Crystal, Space group, System, Method, Remark, Formation energy [eV/atom], experiment
NbWS4, -, ultrathin sheet, PBE, -, -1.0, -
AlB3N2P2, Pmm2, -, PBEsol+D3(BJ), -, -0.2, -
ordered InSe0.5S0.5, R3m, -, r²SCAN+rVV10, doubtful: it includes the strain energy of another functional's geometry, -0.7, -
ordered CuTa0.5Nb0.5S3, Pmc2_1, -, PBE, -, -0.8, -
La2MoSbS2, P-4m2, -, PBE, -, -1.1, -
WPdGe, P4/nmm, -, LDA, doubtful: it includes the strain energy of another functional's geometry, 0.0, -
monoclinic double perovskite Sr2GdTaO6, -, -, PBE+U, -, -3.6, -
NbN, I4_1md, -, PET-MAD-S 1.6 (machine-learned potential), -, -1.3, "NbN (phase not stated): formation enthalpy -59 kcal/mol, or -1.28 eV/atom (298 K)"
Fe4PbSi3, R3, -, rSCAN, doubtful: it includes the strain energy of another functional's geometry, 0.2, -
LiBiHf2O6, P4/mmm, -, SevenNet-0+D3(BJ) (machine-learned potential), -, -2.6, -
SrCaF4, P4/mmm, -, LDA, -, -4.2, -
L10 MnGa, P4/mmm, -, PBEsol, -, -0.2, -